Computed values

PdNiSn2 [Pmn21], (100) surface, 5.8 Å film by PBEsol → mean nearest-neighbour (NN) spacing 2.557 Å, film thickness measured between the outermost atomic centers 3.858 Å, min. internuclear distance 2.479 Å
Ga2Al2GeO8 (001) [C2/m, No. 12], 7.6 Å film by PBEsol → ionization potential 6.8 eV